A neutral vacant sulfur site in Ag2HgSiSe3S in Cm was studied in hybrid DFT (HSE06), where its change in total supercell magnetisation on introducing a vacancy equals 0.00 μ_B. Within DFT (r2SCAN), a neutral vacant oxygen site in Ba3Ta4NbO15 in P4/mbm is found to have a change in total supercell magnetisation on introducing a vacancy of 0.00 μ_B.